Computed values

Compound; Symmetry; Case; Method; Remark; Substitution energy [eV]
Zr-Rh-Pd-Au compound ZrRhPdAu; Pmmm; Zn incorporated on the Pd sublattice, 1 out of 8; PBEsol; -; 1.79
α-Bi; -; Pb on a lattice site, 1 out of 32; PBEsol; doubtful; 0.29
Zr4CN3; P4/mmm; B incorporated on the C sublattice, 1 out of 4; SOGGA11; -; 1.27
behoite (BeH2O2); -; Se incorporated on the O sublattice (site 2 of 2), 1 out of 16; MACE-MPA-0 (machine-learned potential); -; 4.89
Ba-Al compound Ba2Al3; P-1; Sn incorporated on the Al sublattice (site 1 of 2), 1 out of 18; PBEsol; -; -0.69
Zr5Si3N; P63/mcm; Sb substituting for Si, 1 in 12; HSE06; -; 0.37
rubidium potassium calcium antimonide RbKCa2Sb2; P4mm; Sr incorporated on the Rb sublattice, 1 out of 4; LDA; doubtful; 0.28
β-Al9Mn3Si; -; Mg incorporated on the Mn sublattice, 1 out of 6; PET-OMat-S (machine-learned potential); -; 2.25